DFT results

## polar orthorhombic HfO₂ (space group Pca2_1) with 6.25% of the cations replaced by Ba and 12.5% by Nb, at zero stress, single quasirandom Hf₂₆Nb₄Ba₂O₆₄ supercell without domain walls, tensor axes: 1 long axis, 3 along P (P = 0 in fluorite)
HSE06 results
remark: not checked against measurements
piezoelectric constant d33: -3.1 pm/V
piezoelectric constant d31: -12.7 pm/V
piezoelectric constant d32: -3.4 pm/V
piezoelectric constant d15: -9.0 pm/V
piezoelectric constant d24: 3.5 pm/V
piezoelectric constant d33,f of a clamped film (along c): -6.07 pm/V

## polar orthorhombic HfO₂ (space group Pca2_1) with 6.25% of the cations replaced by Y and 3.12% by W, at zero stress, single quasirandom Hf₂₉Y₂WO₆₄ supercell without domain walls, tensor axes: 1 long axis, 3 along P (P = 0 in fluorite)
r2SCAN+rVV10 results
remark: not checked against measurements
piezoelectric constant d33: -2.2 pm/V
piezoelectric constant d31: -3.1 pm/V
piezoelectric constant d32: -1.9 pm/V
piezoelectric constant d15: -2.5 pm/V
piezoelectric constant d24: 6.9 pm/V
piezoelectric constant d33,f of a clamped film (along c): -3.73 pm/V

## polar orthorhombic (Pca21) Hf0.5Zr0.5O2 with Sc on 6.25% of the cation sites and P on 6.25% of the cation sites, stress-free, one quasi-random Hf14Zr14Sc2P2O64 cell, single domain, axis 1 the long one and 3 along the polarization as counted from fluorite
HSE06 results
remark: not checked against measurements; uncertain, as one strain is very soft; linear only in small strains; functionals disagree widely
piezoelectric constant d33: 3.1 pm/V

## wurtzite ZnO with Na on 25% of the cation sites and Al on 25% of the cation sites, stress-free, one quasi-random Zn24Na12Al12O48 cell, single domain
LDA results
remark: the same calculation in r2SCAN+rVV10 missed its lab check
piezoelectric constant d33: 16.6 pm/V
piezoelectric constant d31: -7.4 pm/V
piezoelectric constant d15: -11.7 pm/V
piezoelectric constant d33,f of a clamped film (along c): 8.47 pm/V

## w-ZnS:Mg with Mg at 33.3% of cation sites, zero stress, one Zn₃₂Mg₁₆S₄₈ special quasirandom structure (SQS), single-domain
LDA results
remark: not checked against measurements
piezoelectric constant d33: 5.0 pm/V
piezoelectric constant d31: -2.7 pm/V
piezoelectric constant d15: -6.7 pm/V
piezoelectric constant d33,f of a clamped film (along c): 2.93 pm/V